Calculated properties

Fe3As (111) surface (Pm-3m), 4.1 Å thin film by rVV10+SOC -> D(E) averaged from about 0.2 eV below to about 0.2 eV above EF 0.736 states/eV per atom, largest local magnetic moment (spin contribution) 2.139 Bohr magnetons, largest single-atom μ_orb (magnitude) 0.045 Bohr magnetons